Computed values

zirconium chromium gallium nitride Zr2Cr4Ga3N3 (No. 15) / r²SCAN / ω_p 1.64 eV / Fermi velocity v_F (rms) 1.44 ×10⁵ m/s / electrical resistivity times electron MFP 30.3 ×10⁻¹⁶ Ω m² / smallest intraband plasma frequency 0.88 eV / maximum Drude plasma frequency 1.91 eV / ρλ along the most favorable axis 22.5 ×10⁻¹⁶ Ω m²
Y2MnPt3Si4 (P-4m2) / r²SCAN / ω_p 3.10 eV / Fermi velocity v_F (rms) 5.00 ×10⁵ m/s / electrical resistivity times electron MFP 26.7 ×10⁻¹⁶ Ω m² / smallest intraband plasma frequency 2.20 eV / maximum Drude plasma frequency 3.47 eV / ρλ along the most favorable axis 21.5 ×10⁻¹⁶ Ω m²